Ta2BSe2 (P-3m1); r2SCAN+rVV10; E_exf per unit area 24.2 meV Å⁻²
tetragonal Sn2AgLu (#123); DFT (r2SCAN); calculated energy band gap 0.00 eV
tetragonal GaBP2O8 (#82); G0W0@r2SCAN, before the exciton; calculated E_g (G0W0, no excitonic correction) 9.32 eV
Na2Mg2BiSb (P4mm); rev-vdW-DF2; enthalpy of formation -0.48 eV per atom
cubic cesium calcium iodide; hybrid DFT (HSE06); calculated energy band gap 4.79 eV
triclinic Rh2Rb8O9 (#2); DFT (r2SCAN); enthalpy of formation -1.21 eV per atom
monoclinic calcium metavanadate (#12); DFT (r2SCAN); enthalpy of formation -2.81 eV per atom [observed: formation enthalpy = -2.6824 eV/atom (single crystal, 298 K)]
tetragonal CoMnGe (#129); DFT (r2SCAN); density 7.57 g cm⁻³; cohesive energy per atom 3.97 eV per atom; electronic DOS g(E_F) 0.555 per eV per atom
RbNaTe (P4/nmm); DFT-PBE; net magnetization 0.00 μB/atom
trigonal InFe3BaO7 (#149); DFT (r2SCAN); volume 14.0 Å3/atom
orthorhombic Pt3MnO4 (#65); r2SCAN+U; density 11.18 g cm⁻³; decomposition energy (negative if stable) 130 meV atom⁻¹
monoclinic Sc5Cs2SbS10 (#6); hybrid DFT (HSE06); calculated energy band gap 1.70 eV
tetragonal Fe2MnLiO4 (#119); DFT (r2SCAN); volume 9.6 Å3/atom
tetragonal NbTaTi (#107); DFT (r2SCAN); volume 17.7 Å3/atom
orthorhombic disodium sulfide (#62); r2SCAN+rVV10; density 2.07 g cm⁻³; decomposition energy (negative if stable) 29 meV atom⁻¹; cohesive energy per atom 3.02 eV per atom [observed: Na2S (Fm-3m): density = 1.86 g/cm³ (printed as specific gravity), cohesive energy = 2.94 eV per atom (heats of formation)]
monoclinic CdCa2TeO6 (#14); r2SCANh; enthalpy of formation -2.19 eV per atom